Computed values

Within binary-encounter-Bethe (BEB) theory on Hartree-Fock orbitals with an ωB97M-V threshold, gaseous SiF2(NH2) (name: amidodifluorosilicon) (remark: not checked against measurements) is found to have a total electron-impact ionization cross section Q_ion(10 eV) of 0.111 Å², a total electron-impact ionization cross section Q_ion(12 eV) of 0.294 Å², a total electron-impact ionization cross section Q_ion(15 eV) of 0.695 Å², a total electron-impact ionization cross section Q_ion(20 eV) of 1.54 Å², a total electron-impact ionization cross section Q_ion(30 eV) of 3.61 Å² and a total electron-impact ionization cross section Q_ion(50 eV) of 5.69 Å².

Within transition-state theory on r²SCAN+rVV10, the reaction Zn-O + H2O → Zn-OH + H-O of one molecule with one Zn-O bond in amorphous Zn2SiO4 (at one 1.93 Å bond picked for a low transition state, with the attacked Zn bonded to 4 O, and the leaving O to 1 Si and 2 Zn at angles of 107° and 117° to the bond) (remark: not checked against measurements; a learned potential made the glass; other bonds change too; the search is unsure in glasses with a metal; rough, as the saddle's unstable mode wasn't resolved; the attacked bond doesn't fully break; no tunnelling or back reaction) is found to have a lg r at 400 °C (reaction frequency r per bond in s⁻¹, gas uptake equilibrated at 1 bar) of 10.1 and a lg r at 900 °C (reaction frequency r per bond in s⁻¹, gas uptake equilibrated at 1 bar) of 7.8.